We ran HSE06 hybrid DFT on BeZnSn₂N₄ (space group I-4) (at the lattice parameters of BeZnGe₂N₄) and found that its computed minimum vertical band gap is 2.260 eV.